Computed values

## Cu2HgSiSeS3 in Cm, holes
r²SCAN + spin-orbit coupling results
remark: The undoped crystal's own electrons and holes change the coefficient by 10 μV/K or more up to 10¹⁸ per cm³ at 600 K and up to 10¹⁹ at 900 K, and the second set's often at heavier doping and lower temperature too. Those values, of which some even have their sign reversed, hang on the gap, and on giving electrons and holes the same relaxation time. r2SCAN usually makes a gap too narrow. HSE06 gives these bands a gap of 1.39 eV
Seebeck coefficient at 900 K and a carrier concentration of 1e+18 cm⁻³: -168 μV K⁻¹
Seebeck coefficient at 900 K and a carrier concentration of 1e+19 cm⁻³: 364 μV K⁻¹
Seebeck coefficient at 900 K and a carrier concentration of 1e+20 cm⁻³: 399 μV K⁻¹
Seebeck coefficient at 900 K and a carrier concentration of 1e+21 cm⁻³: 213 μV K⁻¹

## H5As3O10 (triarsenic acid) in P-1, hole carriers
HSE06 + spin-orbit coupling results
remark: The holes are so heavy that they may hop rather than move in bands, which the calculation assumes
Seebeck coefficient at 900 K and a carrier concentration of 1e+18 cm⁻³: 855 μV K⁻¹
Seebeck coefficient at 900 K and a carrier concentration of 1e+19 cm⁻³: 656 μV K⁻¹
Seebeck coefficient at 900 K and a carrier concentration of 1e+20 cm⁻³: 458 μV K⁻¹
Seebeck coefficient at 900 K and a carrier concentration of 1e+21 cm⁻³: 260 μV K⁻¹